When a C atom (in CO2; bonded to 2 O, and to O of the surface) of reacted CO2 (turned into CHO3 (with OH from the slab, on In and Zn)) on non-crystalline InGaZnO₄ carrying 6.9 OH per nm² of surface (coverage 0.86 per nm²) is calculated with HSE06 ΔSCF on r²SCAN+rVV10 geometries (remark: its lab check passed, but had no case like this; one small patch, and a learned potential made the glass; the surface is metastable, as it has a lower form; other products may be lower; less sure, as electrons probably drifted into a level that the hole pulls down), the C 1s BE (vs. E_vac of the adsorbate-free surface, one-point calibration to experiment) is 295.28 eV.
When α-cristobalite SiO2(101) with 4.9 single silanols per nm², after replacing 1.2 OH per nm² by F (1.63 nm² cell) is calculated with r²SCAN+rVV10, the broken back-bond count per simulation cell is 0.0.